crystal	system	functional	remark	phonon thermal conductivity degradation (T = 300 K) [%]	1/κ_defective − 1/κ_pristine at room temperature [m K/kW]
3C-SiC	platinum-on-silicon substitution, charge +2, no free-carrier scattering, 1e20 defects/cm³	PBEsol (partly with r2SCAN force constants) + T-matrix and Boltzmann transport	the same calculation in r2SCAN missed its lab check on dopants that give free carriers; the defect's scattering is probably a little low; from a small supercell, whose images affect the defect strongly	68	4.3